Relaxed structures from a DFT study of one H atom on free-standing monolayer 1H-WSe2 with two Se vacancies, one in each face and as close as they can be

They can include metastable forms, forms that only their symmetry keeps from distorting, and reference structures, such as a clean host or a free molecule. Many lattices were held, and may come from another functional. Learned potentials proposed many of the starting structures, and made any amorphous part.

A sheet (1 H, 52 Se and 27 W atoms, net moment 1 μB), relaxed in r2SCAN+rVV10:
80
Lattice="14.869 8.5846 0 -14.869 8.5846 0 0 0 17" pbc="T T F"
Se -1.585 2.741 6.846
Se 1.609 2.782 6.826
Se 4.937 2.854 6.833
Se -6.618 5.719 6.837
Se -3.292 5.683 6.838
Se -0.001 5.698 6.836
Se 3.296 5.702 6.834
Se 6.614 5.726 6.834
Se 9.938 5.736 6.836
Se -8.306 8.587 6.833
Se -4.965 8.576 6.836
Se -1.656 8.575 6.832
Se 1.652 8.58 6.833
Se 4.962 8.59 6.837
Se 8.306 8.59 6.838
Se -6.611 11.445 6.833
Se 9.939 11.429 6.841
Se -3.294 11.459 6.832
Se -0.004 11.455 6.83
Se 3.282 11.473 6.833
Se 6.607 11.451 6.838
Se 4.912 14.33 6.839
Se -1.603 14.374 6.825
Se 1.565 14.402 6.847
Se -11.715 8.61 6.857
Se 11.719 8.591 6.857
W -1.386 0.848 8.519
W 1.412 0.942 8.503
W -3.265 3.765 8.502
W 0.012 3.776 8.502
W 3.277 3.785 8.496
W 6.601 3.814 8.492
W -8.287 6.68 8.493
W -4.953 6.659 8.493
W -1.65 6.66 8.495
W 1.649 6.665 8.494
W 4.953 6.671 8.492
W 8.278 6.68 8.495
W -9.971 9.542 8.494
W -6.631 9.532 8.491
W -3.306 9.541 8.491
W -0.004 9.538 8.491
W 6.628 9.539 8.494
W 9.978 9.53 8.5
W 3.299 9.553 8.492
W -4.95 12.406 8.492
W -1.639 12.429 8.492
W 1.621 12.436 8.491
W 4.94 12.415 8.494
W 8.269 12.393 8.496
W -3.255 15.267 8.499
W 3.237 15.291 8.496
W -0.073 15.448 8.493
H -14.856 8.576 9.51
Se -11.704 8.619 10.134
Se -4.965 8.578 10.147
Se 4.96 8.59 10.148
Se 11.702 8.591 10.148
Se -6.611 11.444 10.149
Se 1.558 14.391 10.138
Se -1.592 2.761 10.164
Se 1.617 2.796 10.175
Se 4.941 2.855 10.152
Se -6.618 5.721 10.151
Se -3.294 5.69 10.153
Se 0 5.705 10.158
Se 3.298 5.705 10.152
Se 6.612 5.725 10.152
Se -8.303 8.588 10.151
Se -1.656 8.578 10.151
Se 1.652 8.583 10.151
Se 8.299 8.588 10.154
Se 9.935 11.431 10.156
Se -3.294 11.457 10.15
Se -0.004 11.453 10.151
Se 3.281 11.472 10.151
Se 6.605 11.451 10.152
Se -4.934 14.316 10.154
Se 4.914 14.329 10.151
Se -1.602 14.363 10.163

A sheet (1 H, 52 Se and 27 W atoms, net moment 1 μB), relaxed in r2SCAN+rVV10:
80
Lattice="14.869 8.5846 0 -14.869 8.5846 0 0 0 17" pbc="T T F"
Se -3.289 5.723 6.237
Se 9.91 11.432 6.233
Se 1.588 2.736 6.326
Se 4.946 2.854 6.272
Se -6.618 5.729 6.262
Se 0.002 5.653 6.321
Se 3.288 5.692 6.287
Se 6.617 5.731 6.276
Se -11.712 8.604 6.291
Se -8.3 8.594 6.268
Se -4.955 8.598 6.267
Se -1.642 8.571 6.289
Se 1.649 8.566 6.294
Se 4.955 8.585 6.282
Se 8.307 8.593 6.276
Se 11.733 8.603 6.308
Se 6.594 11.449 6.266
Se -6.598 11.455 6.271
Se -3.271 11.476 6.277
Se 0.003 11.46 6.285
Se 3.274 11.472 6.282
Se -4.916 14.328 6.277
Se 4.916 14.326 6.273
Se -1.56 14.42 6.297
Se 1.562 14.422 6.294
Se -1.587 2.72 6.355
W -3.324 3.806 7.866
W 3.3 3.772 7.943
W 6.611 3.815 7.93
W -1.652 6.646 7.945
W -11.618 6.706 7.939
W -8.284 6.684 7.923
W -4.947 6.675 7.915
W 4.952 6.667 7.939
W 8.286 6.683 7.933
W -9.966 9.54 7.933
W -6.622 9.54 7.926
W 0.003 9.542 7.948
W 3.299 9.55 7.942
W 6.626 9.542 7.93
W 9.984 9.548 7.932
W -3.298 9.552 7.933
W -4.936 12.414 7.933
W -1.619 12.445 7.943
W 1.622 12.449 7.944
W 4.94 12.414 7.932
W 8.263 12.394 7.914
W -3.25 15.286 7.946
W 0.001 3.728 8.015
W 1.649 6.649 7.959
W -13.453 9.389 7.958
W 13.482 9.369 7.99
W 0.003 15.551 7.952
Se 1.662 2.733 9.603
Se -4.923 2.866 9.572
Se -9.938 5.741 9.589
Se -6.613 5.725 9.569
Se -3.306 5.678 9.578
Se -0.007 5.695 9.626
Se 3.307 5.691 9.608
Se 6.623 5.727 9.591
Se -11.69 8.595 9.595
Se -8.292 8.588 9.585
Se -4.96 8.582 9.581
Se -1.657 8.575 9.596
Se 1.656 8.58 9.606
Se 4.966 8.589 9.591
Se 8.305 8.599 9.585
Se 11.686 8.588 9.603
Se -9.905 11.434 9.596
Se -6.598 11.448 9.587
Se -3.281 11.471 9.596
Se 0.002 11.462 9.606
Se 3.285 11.476 9.597
Se 6.611 11.455 9.584
Se -4.928 14.32 9.595
Se -1.565 14.415 9.596
Se 1.571 14.421 9.597
Se -1.484 2.625 9.784
H -0.442 2.03 10.767
